Within DFT (r2SCAN), hydrogen interstitial defect in amorphous In-Ga-Zn oxide of metal composition In:Ga:Zn = 1:1:2 (162-atom sample no. 3) (remark: a learned potential made the glass; not checked against measurements; the RPA puts such levels lower in energy) is found to have a transition level below conduction band (+1/-1, between each charge's most stable site, counting only the hydride at -1) of -1.12 eV and a transition level below conduction band (+1/-1, between each charge's most stable site) of -0.97 eV. GeH2(NH2)⁺ formation from gas-phase GeH3(NH2) (e⁻ + GeH3(NH2) → GeH2(NH2)⁺ + H + 2e⁻) was studied in ωB97M-V//ωB97X-D3(BJ) (remark: not checked against measurements), where its thermochemical threshold energy at 0 K equals 10.21 eV. An O atom (bonded to 1 In and 3 Zn; 2.68 Å from the defect) at interstitial H (charge +1; as a hydroxyl; nearest metals Zn at 2.5 Å, Zn at 2.5 Å, In at 2.6 Å, Zn at 2.7 Å and In at 2.7 Å) in amorphous indium gallium zinc oxide with an atomic ratio of In:Ga:Zn = 1:1:4 was studied in LAK on r2SCAN geometries (remark: such values missed their lab check; a learned potential made the glass; includes a lasting rearrangement of the glass), where its quadrupole coupling C_Q of ¹⁷O equals 2.18 MHz. Within DFT (r2SCAN), an O atom (bonded to 2 Ga and 1 Zn; 3.87 Å from the defect) at an O vacancy holding one H (charge -1; as H on metal; the missing O was bonded to 2 In and 1 Zn; nearest metals In at 1.6 Å, In at 1.8 Å, Zn at 2.2 Å, Zn at 2.6 Å and In at 3.4 Å) in reduced-density amorphous InGaZnO4 (ρ = 5.24 g cm⁻³) (remark: not checked against measurements; a learned potential made the glass; metals trap two of the electrons, and in HSE06 such forms are almost never as stable as charge +1; without the cell's charged background, about 0.2 eV higher per unit of positive charge; with the core hole its sign may differ) is found to have an initial-state O 1s binding-energy shift (relative to its element's mean in the defect-free film) of -0.48 eV and an initial-state O 1s binding-energy shift (relative to the same atom without the defect) of 0.13 eV.